Computed values

According to rVV10, a nanosheet of TiSnPtS$_6$ (Cm) (2 layers) (remark: doubtful) has an IP of 6.28 eV.

At the r²SCAN level, a neutral Se vacancy (next to 4 Pb and 2 Sn) in Pb$_2$SnSeTe$_2$ (P1) (24-atom cell, from the pure elements) (remark: doubtful: it includes the strain energy of another functional's geometry) shows an E$_{form}$ of 2.37 eV.

At the PBEsol level, Y substituting for Pd in Pd2In3 (P-3m1) (5.56% Y) shows a near-Fermi-level density of states (DOS, window half-width ≈ 0.4 eV) of 0.332 states/eV per atom.

At the r²SCAN level, a (101) slab of YSc$_4$Pd$_5$ (P4/mmm) (9.8 Å film) shows a work function of 3.62 eV.

According to MS-B86bl, a neutral Re-on-Nb antisite (site 2 of 2) in Nb$_2$MoReSe$_8$ (Pmm2) (24-atom cell) has a near-Fermi-level density of states (DOS, window half-width ≈ 0.4 eV) of 0.347 states/eV per atom.

At the vdW-DF3-opt1 level, WMoGe$_4$ (P4/mmm) shows a near-Fermi-level density of states (DOS, window half-width ≈ 0.2 eV) of 0.278 states/eV per atom.

At the r²SCAN level, a neutral In vacancy (site 1 of 8) in In8P4As3Sb (P3m1) (48-atom cell) shows an average outward movement of the atoms coordinating the defect site of -0.198 Å and a largest atomic shift in the host crystal of 0.457 Å.

According to HSE06, a (100) slab of CoAu$_2$Zn$_5$ (I4/mmm) (3.9 Å film) has a near-Fermi-level density of states (DOS, window half-width ≈ 0.2 eV) of 0.297 states/eV per atom.

At the SOGGA level, a neutral As vacancy (site 4 of 4) in InGa4NAs4 (Cm) (30-atom cell) (remark: doubtful) shows a total spin moment m$_s$ of the cell of 0.002 μB and a maximum site-projected spin moment of 0.000 μB.

At the PBEsol level, MoNi$_8$ (I4/mmm) shows a bulk modulus B of 243 GPa.

According to PBEsol, CaCu$_2$Al$_2$ (I4/mmm) (remark: doubtful) has a near-Fermi-level density of states (DOS, window half-width ≈ 0.2 eV) of 0.461 states/eV per atom.

At the PET-OMat-S (machine-learned potential) level, the (101) surface of VMo4GeSi2 (I4/mcm) (4.3 Å film) shows a surface energy σ of 1.96 J/m2.

At the TM level, a Cu-on-Ni substitution in YNiSi (I4$_1$md) (1 in 10) (remark: doubtful: it includes the strain energy of another functional's geometry) shows an energy of substitution of 0.42 eV.

At the r2SCAN+SOC level, a (110) slab of Y$_5$Ru$_4$Ga (P4/mmm) (9.6 Å film) (remark: doubtful) shows a near-Fermi-level density of states (DOS, window half-width ≈ 0.2 eV) of 0.772 states/eV per atom.

At the HSE06 level, a (110) slab of Sc$_4$AuGa$_3$ (P4/mmm) (7.1 Å film) (remark: doubtful: it includes the strain energy of another functional's geometry) shows a surface energy σ of 1.22 J/m2.

At the PBEsol+DMFT level, Hf$_2$VCN$_2$ (P3m1) shows a largest paramagnetic-state d-shell local moment at long times of 0.419 μB, a largest instantaneous d-electron local moment of 1.846 μB and a mass enhancement m*/m of 1.370.

At the PBEsol level, a Ru-on-Co substitution (site 1 of 5) in Fe$_3$Co$_5$ (P4mm) (1 in 20) shows a near-Fermi-level density of states (DOS, window half-width ≈ 0.4 eV) of 0.979 states/eV per atom, a spin polarisation in the vicinity of the Fermi level of -46.37 %, a total spin moment m$_s$ of the cell of 64.33 μB and a maximum site-projected spin moment of 2.717 μB.

According to PET-OMat-S (machine-learned potential), the (10-11) surface of Ag4In (R-3m) (10.3 Å film) has a surface energy σ of 0.54 J/m2.

At the PET-OMat-S (machine-learned potential) level, Ta10W (C2/m) shows a lowest optical phonon frequency at Γ (imaginary shown as negative) of 81.32 cm-1.

At the r²SCAN level, B1 NaH shows an E$_{form}$ of -0.30 eV per atom. When NaH (Fm-3m) is measured, the formation enthalpy is -0.29 eV/atom (298 K, calorimetry).

According to HSE06, a (010) thin film of SrSn$_2$Se$_3$ (about 11 Å thick (on the ordered crystal's own axes), with Te for the outermost Se) has an IP of 4.75 eV.

At the N12 level, Zr$_4$Pt$_2$NiPd (Pm) shows a near-Fermi-level density of states (DOS, window half-width ≈ 0.4 eV) of 0.862 states/eV per atom.

According to rev-vdW-DF2, a sheet of SbBO3 (P-1) (4 layers) has an IP of 5.94 eV.

At the HSE06 level, a (010) slab of Ti$_6$MoCo$_5$ (Cmmm) (6.3 Å film) (remark: doubtful: it includes the strain energy of another functional's geometry) shows a surface energy σ of 2.13 J/m2.

According to r2SCAN+SOC, Sn$_6$Ge$_3$Si (Cm) has a near-Fermi-level density of states (DOS, window half-width ≈ 0.4 eV) of 0.101 states/eV per atom.

At the HSE06 level, the (110) surface of ScTi4Ir5 (P4/mmm) (4.2 Å film) shows a calculated bandgap of 0.00 eV.

According to mBJ, a neutral Se-on-Te antisite (site 1 of 5) in Cd$_6$SeTe$_5$ (P3m1) (36-atom cell) has a calculated maximum gap around the Fermi energy of 1.516 eV and a calculated gap between the highest occupied and lowest unoccupied levels of 1.516 eV.

According to rVV10, a nanosheet of Zr$_2$WTiTe$_8$ (C2/m) (1 layer) has an E$_{form}$ of -0.37 eV per atom.

According to PBEsol+D3, the (11-20) surface of wurtzite CdO (P63mc) (3.6 Å film) has an electron affinity (EA) of 4.82 eV.

According to PBEsol, Ge substituting for Al in FeCoAl2 (P4/mmm) (1 in 16) has a lattice parameter along the a axis of 2.830 Å, a lattice parameter c of 5.667 Å, a ⟨d⟩ from the doped site to its 8 NNs of 2.422 Å and a volume change per atom of -0.130 %.

At the PET-OMAD-S (machine-learned potential) level, Ag$_4$Hg$_2$Sn$_2$Se$_3$STe$_4$ (Cm) shows a bulk modulus B of 45 GPa.

At the r²SCAN level, a W-on-Ti substitution in TiNbSi (P31m) (1 in 9) shows a near-Fermi-level density of states (DOS, window half-width ≈ 0.4 eV) of 0.756 states/eV per atom.